Calculated properties

Calculations on P2/c ScTaO₄ (110)/Ia-3 Y₂O₃ (110) with r2SCAN+rVV10 yield a work of separation per unit area of 2.70 J/m2, a minimum interfacial distance of 1.97 Å and an interface dipole Δ of 2.12 eV. Calculations on Ca3Ir on amorphous HfO2 with DFT (r2SCAN) (remark: a learned potential made the glass) yield a work function of the separated electrode of 2.83 eV.